{"compound": "Co2Si", "space_group": "P-62m", "method": "revTPSS", "total magnetic moment per atom [μB per atom]": 0.6}
{"compound": "orthorhombic Ir5Nb3", "space_group": "Amm2", "method": "DFT-r2SCAN", "volumetric mass density [g/cc]": 16.75, "average nearest-neighbour interatomic distance [Å]": 2.727, "a [Å]": 4.524, "b-axis length [Å]": 5.603, "length of lattice vector c [Å]": 9.697, "average distance from the Nb site to its 12 nearest neighbors [Å]": 2.798}
{"compound": "NbW3TiC5", "space_group": "P3m1", "method": "DFT-r2SCAN", "average volume per atom [Å³/atom]": 11}
{"compound": "SrRuP", "space_group": "P4/nmm", "system": "-2.4% biaxial strain in the (001) plane", "method": "DFT-r2SCAN", "a [Å]": 3.923, "length of lattice vector c [Å]": 9.256, "volumetric mass density [g/cc]": 5.121, "average nearest-neighbour interatomic distance [Å]": 2.599, "smallest first-neighbour distance of phosphorus [Å]": 2.310, "maximum distance from P to its first-shell neighbors [Å]": 2.310}
{"compound": "tetragonal Sn2Mg2Sr", "space_group": "I4/mmm", "method": "DFT-r2SCAN", "D(E) averaged from about 0.2 eV below to about 0.2 eV above E_F [states/eV per atom]": 0.290}
{"compound": "cubic SnFeMnV", "space_group": "F-43m", "system": "on the lattice of TaMnFeSn", "method": "r²SCAN+SOC", "remark": "doubtful", "total magnetic moment per atom [μB per atom]": 1.0}
{"compound": "tetragonal Ag3Sc2", "space_group": "I4/mmm", "system": "at 7.5 GPa", "method": "mBEEF", "average volume per atom [Å³/atom]": 18}
{"compound": "monoclinic Al3In3P5As", "space_group": "Cm", "method": "vdW-DF3-opt1", "remark": "doubtful: it includes the strain energy of another functional's geometry", "enthalpy of formation [eV per atom]": -0.4}
{"compound": "rhombohedral Hf2BTe", "space_group": "R-3m", "method": "DFT-r2SCAN", "lowest zone-centre optic mode frequency (negative when imaginary) [1/cm]": 110.3, "ρ_ph(300 K) in the ab plane [μΩ cm]": 20.69, "c-axis resistivity due to electron-phonon scattering at 300 K [μΩ cm]": 180.5, "electron-phonon coupling strength λ": 0.425, "electron mean free path (EMFP) at 300 K [nm]": 6.215}
{"compound": "rhombohedral Al2GaBSb4", "space_group": "R3m", "method": "PET-OMat-S (machine-learned potential)", "polycrystalline shear modulus in the Voigt-Reuss-Hill approximation [GPa]": 30.05, "aggregate Young's modulus Y (VRH) [GPa]": 75.94, "C11 [GPa]": 93.21, "C12 [GPa]": 32.90, "C13 [GPa]": 29.33, "C33 [GPa]": 113.4}
{"compound": "rhombohedral Sn2Ge2SSe3", "space_group": "R3m", "method": "DFT-HSE06", "enthalpy of formation [eV per atom]": -0.3}
{"compound": "triclinic GaIn5As3PSb2", "space_group": "P1", "system": "+1.2% biaxial strain in the (010) plane", "method": "DFT-HSE06", "theoretical lowest direct band-gap energy E_dir [eV]": 0.186}
{"compound": "HfTiN2", "space_group": "P-3m1", "method": "DFT-PBEsol", "remark": "without LO-TO splitting", "top zone-centre optical mode [1/cm]": 686}
{"compound": "rhombohedral ordered MgSe0.5Te0.5", "space_group": "R-3m", "system": "-0.8% biaxial strain in the (0001) plane", "method": "DFT-r2SCAN", "strain energy E_s [meV/atom]": 1.203, "average in-plane normal stress (+ tensile, − compressive) [GPa]": -1.030}
{"compound": "tetragonal SnMg2GeP4", "space_group": "I-4", "method": "DFT (LDA)", "remark": "doubtful: it includes the strain energy of another functional's geometry", "enthalpy of formation [eV per atom]": -0.3}
{"compound": "Sr6Ca2N4Se", "space_group": "R3m", "system": "+1.6% biaxial strain in the (0001) plane", "method": "r²SCAN+D4", "theoretical band gap E_g [eV]": 0.6}
{"compound": "In3BAs3Sb", "space_group": "Pm", "method": "SOGGA", "bulk modulus K [GPa]": 59}
{"compound": "wurtzite cadmium selenide", "space_group": "P63mc", "system": "+0.5% biaxial strain in the (10-10) plane", "expt.": "unstrained CdSe (hexagonal, P63mc): band gap = 1.75 eV", "method": "DFT-HSE06", "theoretical band gap E_g [eV]": 1.5}
{"compound": "triclinic Al4SeS3Cl4", "space_group": "P1", "method": "rVV10", "enthalpy of formation [eV per atom]": -1.4}
{"compound": "orthorhombic SnBaSeTe", "space_group": "Pmm2", "method": "SevenNet-0 (machine-learned potential)", "polycrystalline shear modulus in the Voigt-Reuss-Hill approximation [GPa]": 7.79, "aggregate Young's modulus Y (VRH) [GPa]": 21.17, "Poisson's ratio (Voigt–Reuss–Hill average)": 0.358, "longitudinal wave speed c_L in a polycrystal [km/s]": 2.678, "isotropic aggregate V_S [km/s]": 1.259, "Debye temperature (elastic) [K]": 124.3}
{"compound": "Au2SbCuIn2", "space_group": "P-4m2", "method": "DFT-r2SCAN", "enthalpy of formation [eV per atom]": -0.1}
{"compound": "monoclinic HgPb3STe3", "space_group": "Pm", "method": "r²SCAN-L", "hole effective mass (harmonic mean over directions) [m0]": 0.341}
{"compound": "tetragonal Ag3NaBr3I", "space_group": "P4/mmm", "method": "SG4", "isotropic aggregate V_S [km/s]": 1.349, "Debye temperature (elastic) [K]": 155.8}
{"compound": "monoclinic ScBrI2", "space_group": "C2/m", "system": "at 1.5 GPa", "method": "TASK", "theoretical band gap E_g [eV]": 2.0}
{"compound": "LaCo2B2", "space_group": "I4/mmm", "system": "-3% biaxial strain in the (001) plane", "method": "MACE-MPA-0 (machine-learned potential)", "strain energy E_s [meV/atom]": 20.62, "average in-plane normal stress (+ tensile, − compressive) [GPa]": -8.590}
{"compound": "monoclinic Ni2CuPt3Nb6", "space_group": "C2/m", "system": "at 10 GPa", "method": "DFT-r2SCAN", "average volume per atom [Å³/atom]": 15}
{"compound": "tetragonal Al3NAs2", "space_group": "I-4m2", "system": "+0.75% uniaxial strain along [110]", "method": "M06-SX", "theoretical band gap E_g [eV]": 1.2}
{"compound": "orthorhombic Cu2NiNb", "space_group": "Pmmn", "method": "DFT-PBEsol", "bulk modulus K [GPa]": 197}
{"compound": "Sc3Tl2InTe6", "space_group": "C2/m", "method": "MS0", "enthalpy of formation [eV per atom]": -0.9}
{"compound": "ScGaAl2N4", "space_group": "Cmmm", "system": "+1.5% uniaxial strain along [100]", "method": "TM", "average volume per atom [Å³/atom]": 10}
{"compound": "monoclinic Tl3Ca3Se2SCl3", "space_group": "Cm", "method": "r²SCAN+rVV10", "average distance between Se and its 6 nearest neighbours [Å]": 2.975, "average distance between S and its 6 nearest neighbours [Å]": 2.886}
{"compound": "rhombohedral InCdAsTe", "space_group": "R3m", "method": "DFT-PBEsol", "enthalpy of formation [eV per atom]": -0.3}